First-principles data

* Si2C3 [R3m], 2 GPa: SCAN electronic DOS in a window of about ±0.2 eV centered on the Fermi energy 0.059 states/eV per atom
* Fe7Ni [P2/m]: DFT-HSE06 electronic DOS in a window of about ±0.2 eV centered on the Fermi energy 0.311 states/eV per atom, spin polarization near the Fermi level -38.22 %, largest single-site spin moment (m_max) 3.003 Bohr magnetons
* LaIr2Zn2 [I4/mmm]: WC electronic DOS in a window of about ±0.2 eV centered on the Fermi energy 0.535 states/eV per atom
* Zr3S2Se2Te2 [P-3m1], -2% isotropic strain within the (0001) plane: DFT (LDA) electronic DOS in a window of about ±0.2 eV centered on the Fermi energy 0.255 states/eV per atom
* CrNb9 [P4/mmm], lattice parameters set to TiNb9 values: DFT-r2SCAN electronic DOS in a window of about ±0.2 eV centered on the Fermi energy 1.478 states/eV per atom
* CsNbCl3 [P63/mmc]: DFT (LDA) (remark: doubtful: a missing or small moment may come from starting with too little spin, or none) electronic DOS in a window of about ±0.2 eV centered on the Fermi energy 0.402 states/eV per atom
* ZrAgGa [P63/mmc]: optB88-vdW electronic DOS in a window of about ±0.2 eV centered on the Fermi energy 0.771 states/eV per atom
* MnCu2B4 [Immm]: DFT-PBEsol electronic DOS in a window of about ±0.2 eV centered on the Fermi energy 0.436 states/eV per atom, spin polarization near the Fermi level -7.49 %, largest single-site spin moment (m_max) 1.847 Bohr magnetons, magnetocrystalline anisotropy K per atom (K > 0 for an easy axis) 0.022 meV per atom, magnetocrystalline anisotropy energy density (positive for an easy axis) 0.430 MJ/m³, orbital moment m_orb of the most strongly magnetic element -0.017 Bohr magnetons
* Ta2RuCo3 [R-3m]: DFT-PBEsol electronic DOS in a window of about ±0.2 eV centered on the Fermi energy 1.474 states/eV per atom
* Ti4CoGa3 [Pmm2]: DFT-PBEsol electronic DOS in a window of about ±0.2 eV centered on the Fermi energy 0.811 states/eV per atom
* Mo6AlSi [P4/mmm], lattice parameters set to Fe6AlSi values: DFT-r2SCAN electronic DOS in a window of about ±0.2 eV centered on the Fermi energy 0.629 states/eV per atom, C11 531.9 GPa, C12 590.5 GPa, C13 589.1 GPa, C33 533.6 GPa, C44 144.1 GPa
* Mn2CuIn [F-43m]: DFT-PBEsol electronic DOS in a window of about ±0.2 eV centered on the Fermi energy 0.598 states/eV per atom, average band velocity magnitude at EF 2.895 10⁵ m/s, spin polarization near the Fermi level -19.28 %, largest single-site spin moment (m_max) 3.234 Bohr magnetons
* Y3NiAg2 [P4/mmm]: r2SCAN+rVV10 electronic DOS in a window of about ±0.2 eV centered on the Fermi energy 0.732 states/eV per atom
* Ag2Cd2InGa [Pm], +1.2% isotropic strain within the (001) plane: r2SCAN+D3(BJ)-ATM electronic DOS in a window of about ±0.2 eV centered on the Fermi energy 0.301 states/eV per atom, E(ε) − E(0) 1.412 meV per atom, mean biaxial stress (tension positive) 0.990 GPa
* Y6In2CN [P4/mmm]: WC+SOC electronic DOS in a window of about ±0.2 eV centered on the Fermi energy 0.339 states/eV per atom
* ZrPdSi [P63mc]: DFT-r2SCAN electronic DOS in a window of about ±0.2 eV centered on the Fermi energy 0.252 states/eV per atom
* Nb2CoSb [P21/m]: PBEsol+SOC electronic DOS in a window of about ±0.2 eV centered on the Fermi energy 0.829 states/eV per atom, largest single-site spin moment (m_max) 0.614 Bohr magnetons, maximum magnitude of the site-projected orbital moment 0.039 Bohr magnetons
* Sc5Ag4Zn [P4/mmm]: WC electronic DOS in a window of about ±0.2 eV centered on the Fermi energy 0.875 states/eV per atom
* HfNi4Li [F-43m]: DFT-r2SCAN electronic DOS in a window of about ±0.2 eV centered on the Fermi energy 0.808 states/eV per atom, G_VRH 80.02 GPa, E_Hill 207.1 GPa, C11 253.4 GPa, C12 125.1 GPa, C44 92.80 GPa
* MgSc2N [P63/mmc], +3% isotropic strain within the (0001) plane: vdW-DF electronic DOS in a window of about ±0.2 eV centered on the Fermi energy 1.049 states/eV per atom
* Co4Al3Si [P4/mmm], at 2.5 GPa: DFT-PBEsol electronic DOS in a window of about ±0.2 eV centered on the Fermi energy 0.521 states/eV per atom, spin polarization near the Fermi level 18.56 %, largest single-site spin moment (m_max) 0.434 Bohr magnetons, magnetocrystalline anisotropy K per atom (K > 0 for an easy axis) 0.000 meV per atom, magnetocrystalline anisotropy energy density (positive for an easy axis) -0.003 MJ/m³, orbital moment m_orb of the most strongly magnetic element 0.007 Bohr magnetons
* CoNiV2Sb4 [P-3m1], +1.5% biaxial strain in the (0001) plane: MVS (remark: doubtful: the average over energy may be far from the value at the Fermi level itself, and can even change the other way) electronic DOS in a window of about ±0.2 eV centered on the Fermi energy 0.791 states/eV per atom
* Hf7In [Cmmm], at 3 GPa: DFT-r2SCAN electronic DOS in a window of about ±0.2 eV centered on the Fermi energy 1.013 states/eV per atom
* Rh2Pd3 [R-3m], 6 GPa: SG4 electronic DOS in a window of about ±0.2 eV centered on the Fermi energy 1.661 states/eV per atom